[DFT (r2SCAN)] LaPd2Sb2 (P4/nmm), (100) surface, 4.6 Å film (remark: doubtful: it includes the strain energy of another functional's geometry): E_surf = 0.69 J/m^2
[DFT (PBE)] C1b MnNiSb(110), 4.2 Å film: E_surf = 1.16 J/m^2
[DFT (PBE)] tetragonal TiHf3C2N2(110) (P4mm), 11.4 Å film: E_surf = 1.43 J/m^2
[DFT (PBE)] matlockite-type BaFCl (P4/nmm), (100) surface, 11.1 Å film: E_surf = 0.39 J/m^2
[PBE+D3(BJ)] GaAlN2 (P3m1), (11-20) surface, 6.3 Å film (remark: doubtful: it includes the strain energy of another functional's geometry): E_surf = 2.40 J/m^2
[MACE-MPA-0 (machine-learned potential)] rhombohedral GaLiS2(11-20) (R3m), 5.4 Å film: E_surf = 0.26 J/m^2
[DFT (r2SCAN)] cubic HgY(110) (Pm-3m), 15.6 Å film: E_surf = 1.02 J/m^2
[DFT (r2SCAN)] SrCd (Pm-3m), (110) surface, 14.0 Å film: E_surf = 0.56 J/m^2